We ran r2SCAN-D4//ωB97X-D3(BJ) on the polar dissociation of an isolated IrO₂F₂ molecule to IrOF₂⁺ and O⁻ by electron impact (remark: not checked against measurements) and found that its thermochemical threshold energy at 0 K is 12.55 eV. When electron-impact cracking of SiF₂BrI gas to SiF₂I⁺ + Br + 2e⁻ is calculated with B2GP-PLYP-D3(BJ)//ωB97X-D3(BJ) (remark: not checked against measurements), the thermochemical threshold energy at 0 K is 12.04 eV. When the gas-phase dissociative electron attachment e⁻ + TiFCl2 → TiFCl⁻ + Cl is calculated with PBE0-D3(BJ)//ωB97X-D3(BJ) (remark: not checked against measurements; a ground state's spin is unsure), the thermochemical threshold energy at 0 K is 3.64 eV. We ran ωB97M-V//ωB97X-D3(BJ) on the reaction NI(g) + e⁻ → N⁺(g) + I⁻(g) + e⁻ (remark: not checked against measurements) and found that its thermochemical threshold energy at 0 K is 13.15 eV.